Within r2SCAN meta-GGA, a Te substitutional on O in monoclinic HfO2 (O site with 3 Hf ligands, mean bond length 2.08 Å, net spin moment 1 μB when the charge is +1 and 0 μB when it is 0) (remark: it has rearranged away from the named sites; one charge is never the lowest (negative U); the host also self-traps holes; such values missed their lab check) is found to have an emission width at 0 K (hole capture at charge 0) of 0.44 eV.